Calculated properties

formula; symmetry; case; method; remark; Seebeck coefficient at 600 K (doping 1e+18 per cm³) [μV/K]; Seebeck coefficient at 600 K (doping 1e+19 per cm³) [μV/K]; Seebeck coefficient at 600 K (doping 1e+20 per cm³) [μV/K]; Seebeck coefficient at 600 K (doping 1e+21 per cm³) [μV/K]
AuCuS4; P2/c; mobile holes (h⁺); r²SCAN+SOC; The undoped crystal's own electrons and holes change the coefficient by 10 μV/K or more up to 10¹⁸ per cm³ at 300 K, up to 10¹⁹ at 600 K and up to 10²⁰ at 900 K, and the second set's often at heavier doping and lower temperature too. Those values, of which some even have their sign reversed, hang on the gap, and on giving electrons and holes the same relaxation time. r2SCAN usually makes a gap too narrow. HSE06 gives these bands a gap of 0.71 eV; -37; 97; 207; 89
ErWC2; Pnma; holes; r²SCAN+SOC; The undoped crystal's own electrons and holes change the coefficient by 10 μV/K or more up to 10²¹ per cm³ at 300 K, up to 10²¹ at 600 K and up to 10²¹ at 900 K, and the second set's often at heavier doping and lower temperature too. Those values, of which some even have their sign reversed, hang on the overlap, and on giving electrons and holes the same relaxation time. r2SCAN can close a real gap; -3; -3; -3; -5